compound, system, theory, remark, "base-10 logarithm of the reaction probability per incident gas molecule at 300 °C, if not blocked by the layer"
the reaction O2* → 2 O* on Ru(10-15) precovered with 1.2 dmbd per nm², "1.69 nm² cell, dmbd: 2,3-dimethylbutadiene", harmonic transition-state theory on RPBE//rev-vdW-DF2, any barrier to entering the layer is left out, 0.0
reaction Ir(C2H4)2(acac)* → Ir(C2H4)(acac)* + C2H4* on Ir(111) precovered with 5.0 C2H5 per nm², "1.61 nm² cell, acac: acetylacetonate", harmonic transition-state theory on rev-vdW-DF2, "this method missed its lab check on clean surfaces' barriers; any barrier to entering the layer is left out; DFT didn't follow the whole path; may be too fast, as any rise to the separated fragments isn't counted", -14.7
dissociation of adsorbed CH₃OH into adsorbed CH₂OH and H on (CH₃)₃CN-precovered Mo(321) (3.0 (CH₃)₃CN per nm²), 1.67 nm² cell, harmonic transition-state theory on r2SCAN+rVV10//rev-vdW-DF2, "the same calculation in rev-vdW-DF2 missed its lab check on clean surfaces' barriers; the layer has a lower arrangement that the search missed; the layer rearranges into a higher form than its reference, and a lower one may exist; the search may have missed a lower arrangement of the layer; any barrier to entering the layer is left out", -2.2